lead selenide (PbSe₂) (I4/mcm) by r²SCAN+rVV10 -> bulk modulus of elasticity 53 GPa
dysprosium nickel antimonide (DyNiSb₂) (P4/nmm) by DFT-r2SCAN -> bulk modulus of elasticity 80 GPa
Sr2WO5 (Pnma) by DFT-r2SCAN -> bulk modulus of elasticity 102 GPa
Lu₅NiPb₃ intermetallic (P6₃/mcm) by DFT-r2SCAN -> bulk modulus of elasticity 66 GPa